r²SCAN predicts that Bi diffusing by the vacancy mechanism in Mo3Si (space group Pm-3n) (on Mo's site, paired with a vacancy of Mo) has a net Bader charge of the Bi atom in the transition state of -0.08 e, a m_Bi at the TS of 0 μB, a relaxation volume at the saddle point of 9.4 Å^3, a shortest Bi–Mo separation in the transition-state geometry of 2.64 Å and a shortest Bi–Si separation in the transition-state geometry of 2.77 Å.